- the transition state for diffusion of H into the Ru(10-11) surface, 1.5 H atoms/nm², between its most stable site on the surface and that up to 2.15 Å deep: rev-vdW-DF2 maximum host-atom displacement 0.27 Å, deformation energy E_def of the host lattice 0.47 eV
- transition state for hydrogen diffusion into ferromagnetic cobalt(0001), 5 H adatoms per cell (10.5 per nm²), the least tightly bound one between its lowest-energy adsorbed and absorbed (up to 2.15 Å deep) states, the rest staying on the surface: rev-vdW-DF2 largest atomic displacement in the host lattice caused by all the cell's hydrogen atoms together 0.14 Å, lattice distortion energy of the host per cell, induced by all H atoms together 0.26 eV
- transition state for F diffusion into Si-terminated ZrSi2(021), axes c < a < b, 1.6 F atoms/nm², between its most stable site up to 2.58 Å deep and that 2.58 to 5.16 Å deep: rev-vdW-DF2 (remark: the saddle leads to a state with a displaced host atom) maximum host-atom displacement 0.79 Å, deformation energy E_def of the host lattice 1.84 eV
- P adsorbed on Co/Si-terminated CoSi2(110), P coverage 1.2 atoms/nm², lowest-energy site: rev-vdW-DF2 maximum host-atom displacement 0.23 Å, deformation energy E_def of the host lattice 0.21 eV
- transition state for B diffusion into Si-terminated NiSi2(111), boron coverage 2.0 nm⁻², connecting the most favorable sites on the surface and at most 2.58 Å beneath it: rev-vdW-DF2 (remark: the saddle leads to a state with a displaced host atom) maximum host-atom displacement 1.43 Å, deformation energy E_def of the host lattice 2.70 eV
- F adsorbate on a stepped Mo(321) slab, 6 F* per cell, areal density 10.8 nm⁻², weakest-binding F at its minimum-energy site, other F* staying adsorbed: rev-vdW-DF2 largest atomic displacement in the host lattice caused by all the cell's fluorine atoms together 0.18 Å, lattice distortion energy of the host per cell, induced by all F atoms together 0.66 eV
- transition state for diffusion of O into the Si-terminated MnP-type RhSi(011) surface, axes b < a < c, the most weakly bound atom of an adsorbed layer of 5.1 O atoms/nm² (4 per cell), with the others left on the surface, between its most stable site on the surface and that up to 2.15 Å deep: rev-vdW-DF2 (remark: the saddle leads to a state with a displaced host atom) largest atomic displacement in the host lattice caused by all the cell's oxygen atoms together 2.12 Å, lattice distortion energy of the host per cell, induced by all O atoms together 5.45 eV
- atomic H on the Si-terminated C49-TiSi2(021) surface, axes a < c < b, 1.2 H atoms/nm², most stable site: rev-vdW-DF2 (remark: the real surface would probably be partly covered by its own adatoms) maximum host-atom displacement 0.21 Å, deformation energy E_def of the host lattice 0.10 eV
- atomic P on the Si-terminated TaSi2(10-12) surface, 1.0 P atoms/nm², most stable site: rev-vdW-DF2 maximum host-atom displacement 0.58 Å, deformation energy E_def of the host lattice 0.49 eV
- O_i in the subsurface of the TiN(100) face, least tightly bound of 4 adsorbed O per cell (5.6 per nm²), incorporated at its most favorable site up to 2.15 Å into the slab, with the others kept on the surface: rev-vdW-DF2 (remark: a host atom moved far off its site) largest atomic displacement in the host lattice caused by all the cell's oxygen atoms together 1.36 Å, lattice distortion energy of the host per cell, induced by all O atoms together 7.94 eV
- subsurface interstitial O under the Mo/Si-terminated tetragonal MoSi2(110) surface, 1.9 O atoms/nm², most stable site 2.15 to 4.3 Å deep: rev-vdW-DF2 maximum host-atom displacement 0.37 Å, deformation energy E_def of the host lattice 1.64 eV
- C adsorbate on a stepped Rh(211) slab, C coverage 1.4 atoms/nm², lowest-energy site: rev-vdW-DF2 maximum host-atom displacement 0.17 Å, deformation energy E_def of the host lattice 0.34 eV
- transition state for inward diffusion of O at CoSi(100) with mixed Co/Si termination, 4 O adatoms per cell (5.1 per nm²), the least tightly bound one between its lowest-energy adsorbed and absorbed (up to 2.15 Å deep) states, the rest staying on the surface: rev-vdW-DF2 (remark: the saddle leads to a state with another adatom moved) largest atomic displacement in the host lattice caused by all the cell's oxygen atoms together 0.80 Å, lattice distortion energy of the host per cell, induced by all O atoms together 2.60 eV
- transition state for diffusion of H into the N-terminated ε-TaN(10-11) surface, hydrogen coverage 1.2 nm⁻², connecting the most favorable sites on the surface and at most 2.15 Å beneath it: rev-vdW-DF2 maximum host-atom displacement 0.09 Å, deformation energy E_def of the host lattice 0.13 eV
- transition state for inward diffusion of P at Ti5Si3(0001) with mixed Si/Ti termination, phosphorus coverage 2.1 nm⁻², connecting the most favorable sites on the surface and at most 2.15 Å beneath it: rev-vdW-DF2 maximum host-atom displacement 0.59 Å, deformation energy E_def of the host lattice 1.51 eV
- transition state for O diffusion into Ir(100), O coverage 1.7 atoms/nm², between the most stable subsurface sites at depths of up to 2.15 Å and 2.15–4.3 Å: rev-vdW-DF2 (remark: the real surface reconstructs, unlike this one; the saddle leads to a state with a displaced host atom) maximum host-atom displacement 2.12 Å, deformation energy E_def of the host lattice 3.68 eV